DFT results

Q: What does r²SCAN+SOC give for the (110) surface of YPtPdIn (F-43m) (7.1 Å film)?
A: The surface energy per unit area is 1.11 J/m^2.

Task: estimate the hybrid DFT (HSE06) result for the (11$\bar{2}$0) Cd$_{2}$ZnS$_{2}$Te surface (No. 156) (6.2-Å-thick slab).
Answer: calculated direct band gap 2.426 eV

Q: What does r²SCAN+SOC give for a S-on-B substitution (SB) in AlB2-type MgB$_{2}$ (No. 191) (sublattice concentration 1/48)?
A: The substitution energy is -0.19 eV.

Task: estimate the rev-vdW-DF2 result for InGeTe3 (P-31m).
Answer: cell volume per atom 31.9 A^3/atom

Q: What does vdW-DF-C09 give for a neutral Te-on-Cd antisite defect (TeCd) (site 3 of 4) in Cd$_{2}$Zn$_{2}$Se$_{3}$Te (No. 6) (cell size N$_{atoms}$ = 32) (remark: doubtful: the moment doesn't fit the electron count, so bands are partly filled on this k-mesh)?
A: The total spin magnetic moment of the cell is 0.627 μB and the largest on-site spin moment is 0.306 μB.

Q: What does DFT-LDA give for TiRu$_{2}$NiAl$_{2}$ (No. 99)?
A: The calculated band gap E$_{g}$ is 0.00 eV.

Task: estimate the DFT (PBEsol) result for the (001) Sc$_{2}$Ge surface (No. 129) (14.8-Å-thick slab).
Answer: surface energy per unit area 1.03 J/m^2

Q: What does PET-OMat-S (machine-learned potential) give for MgY$_{4}$Zn$_{2}$Al (No. 166)?
A: The bulk modulus K is 51 GPa.

Task: estimate the DFT (PBEsol) result for the (010) surface of K5AuCl4 (C2/m) (8.9 Å film).
Answer: surface energy per unit area 0.25 J/m^2

Task: estimate the DFT-LDA result for the (010) CN surface (No. 58) (13.2-Å-thick slab) (remark: doubtful: it includes the strain energy of another functional's geometry).
Answer: surface energy per unit area 2.32 J/m^2

Q: What does hybrid DFT (HSE06) give for the (001) orthorhombic perovskite CaCrO$_{3}$ surface (5.2-Å-thick slab) (remark: not the ground state)?
A: The largest on-site spin moment is 1.668 μB.

Task: estimate the DFT (PBEsol) result for the (110) MgNbOsGa surface (No. 216) (6.6-Å-thick slab).
Answer: WF 4.15 eV